Q: What does SevenNet-0 (machine-learned potential) give for Ru2Co3Ni5 (space group P-6m2)?
A: The average volume per atom is 11.6 Å3/atom.

Task: estimate the PET-OMat-S (machine-learned potential) result for ZrTi2CoSi4 (space group Pm).
Answer: min. optical phonon freq. at Γ (imag. as negative) 126.6 cm-1

Task: estimate the DFT-PBE result for a free-standing 2D crystal of SnO (in-plane strain: +1.6%, biaxial).
Answer: valence band maximum below the vacuum level 5.42 eV

Q: What does PBEsol+D3(BJ) give for AlB3N4 (space group Imm2) (under an applied pressure of 6 GPa)?
A: The effective mass of electrons is 0.42 m_e.

Q: What does DFT-PBE give for PdNiSi (space group P-62m) (+2% biaxial strain in (11-20), no Poisson relaxation)?
A: The theoretical band-gap energy is 0.00 eV.

Q: What does HSE06@PBE give for HfZrO4 (space group Cmmm) (+6.75% [100]/[010] shear strain)?
A: The theoretical band-gap energy is 5.55 eV.

Experiment gives CdSnAs2 (I-42d) a transverse speed of sound of 2.06 km/s and a Debye temperature of 234 K (from lattice thermal conductivity and specific heat near 4 K).
Task: estimate the DFT-PBEsol result for chalcopyrite CdSnAs2.
Answer: elastic stiffness constant C44 30.67 GPa, Voigt-Reuss-Hill Poisson ratio ν_VRH 0.312, longitudinal wave velocity of the polycrystalline aggregate 3.912 km/s, polycrystalline transverse sound velocity 2.043 km/s and Debye temperature ΘD from the average sound velocity 224.0 K

Task: estimate the DFT-PBEsol result for SrMgHfZrO6 (space group Pmm2) (under an applied pressure of 2 GPa).
Answer: average volume per atom 13.8 Å3/atom

Q: What does PET-OMat-S (machine-learned potential) give for Pr2SnPb2 (space group P4/mbm)?
A: The elastic stiffness constant C11 is 55.98 GPa, the elastic stiffness constant C12 is 76.46 GPa, the elastic stiffness constant C13 is 40.07 GPa, the elastic stiffness constant C33 is 89.74 GPa and the elastic stiffness constant C44 is 26.98 GPa.

Q: What does DFT-PBEsol give for CuSbF4 (space group Cmmm) (under an applied pressure of 6 GPa)?
A: The unit-cell edge length a is 6.748 angstrom, the density is 5.301 g/cm3, the mean nearest-neighbour distance is 2.048 angstrom and the (V − V0)/V0 is -7.429 %.

Task: estimate the TPSS result for SnPbSi2O8 (space group Pm).
Answer: effective mass of electrons 0.29 m_e

Q: What does BLYP give for a sheet of Mo2S3Se?
A: The theoretical band-gap energy is 1.55 eV.